Formula	Symmetry	Functional	Density [g/cm³]	Energy above competing phases [meV/atom]	Cohesive energy [eV/atom]
CsHgScTe<sub>3</sub>	Cmcm	r²SCAN+rVV10	6.04	5	3.24